DFT results

We ran HSEsol+SOC on the (11-20) surface of Rb3OI (P63/mmc) (11.6 Å film) and found that its CBM depth below vacuum is 0.91 eV.